Calculated properties

* decomposition of adsorbed Al(N(CH3)2)2(Me-amd) to adsorbed Al(N(CH3)2)2 and adsorbed Me-amd on the Al/Rh-terminated (110) surface of RhAl, Me-amd: N,N'-dimethylacetamidinate: harmonic transition-state theory on RPBE//rev-vdW-DF2 (remark: the barrier may be far too high, as the path may not begin at the reactant's lowest pose) log10 of the forward rate constant in s⁻¹ (200 °C) 9.1, log10 of the forward rate constant in s⁻¹ (300 °C) 9.9, log10 of the forward rate constant in s⁻¹ (400 °C) 10.5, log10 of the backward rate constant in s⁻¹ (300 °C, per site at unit coverages) 5.4, log10 of the reaction probability per collision from the gas (300 °C) -12.9
* reaction Co(EtCp)* → Co* + (EtCp)* on Al/Co-terminated CoAl(110): rev-vdW-DF2 (remark: this method missed its lab check; DFT didn't follow the whole path) activation barrier from the adsorbed reactant 1.39 eV
* AlMe2Cl adsorbed on fluorinated bixbyite Y2O3(111), with 9.3 F per nm², adsorbed as the whole molecule, 0.52 per square nanometre: r2SCAN+rVV10 (remark: one of several forms of this termination) net Bader charge on the adsorbate 0.04 e, vacuum level shift on adsorption 0.51 eV
* amorphous ternary oxide containing indium and zinc in a mole ratio of 1 to 5, In atom (neighbours O at 2.09, 2.13, 2.16, 2.19 and 2.24 Å; nearest metal Zn at 2.97 Å; 3.26 Å from the defect) at interstitial H (charge 0; as H on metal; nearest metals Zn at 1.6 Å, Zn at 1.8 Å, In at 2.7 Å, Zn at 2.9 Å and Zn at 2.9 Å): HSE06 on r2SCAN geometries (remark: a learned potential made the glass; the structure isn't a minimum in HSE06; this method's Ga and In couplings were 30 to 70% too small in two measured radicals; the isotropic part lacks core polarization; this form is never the stable one in HSE06) isotropic ¹¹⁵In hyperfine coupling -47.9 MHz, principal ¹¹⁵In hyperfine value (smallest in size) -47.0 MHz, principal ¹¹⁵In hyperfine value (middle in size) -48.0 MHz, principal ¹¹⁵In hyperfine value (largest in size) -48.5 MHz
* a 6-atom Co cluster on Ti(0001), unreacted with the surface: PBEsol (remark: the same calculation in r2SCAN+rVV10 missed its lab check; a larger cell may hold a lower, longer shape; the program warned about an electronic state; the slab's magnetism may be an artefact; the heaped form may be barely stable, or a saddle; its magnetic state differs between methods) energy of the heaped or upright form less the flat-lying form 1.52 eV
* InGaZnO4 [P2/m, monoclinic], (Hf_In–Va_In) defect complex, Ga and Zn ordered in rows, charge -1, spin 1/2, on the In site with 6 O at a mean 2.19 Å and the In site with 6 O at a mean 2.19 Å, about C1 symmetry, nucleus: Ga with 5 O at 1.87 to 2.17 Å, 4.8 Å from the atom with the most spin: DD-PBE0 on HSE06 geometries (remark: the isotropic part lacks core polarization) isotropic ⁶⁹Ga hyperfine coupling a -3.06 MHz, axial ⁶⁹Ga hyperfine coupling b (A∥ = a + 2b) 0.21 MHz
* reaction Mo(N(CH3)2)2* + H* → Mo(N(CH3)2)* + HN(CH3)2* on Mo(111): harmonic transition-state theory on RPBE//rev-vdW-DF2 (remark: a lower minimum lies just before the saddle) log10 of the forward rate constant in s⁻¹ (200 °C, per site at unit coverages) -0.4, log10 of the forward rate constant in s⁻¹ (300 °C, per site at unit coverages) 2.1, log10 of the forward rate constant in s⁻¹ (400 °C, per site at unit coverages) 3.9
* TiN (100), bare, MoO2Cl2 adsorbed on a full inhibitor layer of 1,3-dimethylimidazol-2-ylidene (bound by IMe → C5H7N2* + ½ H2; 3.4 per nm²), less one molecule per cell,, cell footprint 1.78 nm²: optB88-vdW//r2SCAN+rVV10 (remark: not checked against measurements; its electronic state is in doubt) molecular adsorption energy (negative if bound) -4.36 eV